Computed values

Co2Cu2Al (Imm2), (110) surface, 8.3 Å film by rVV10 => work function 4.93 eV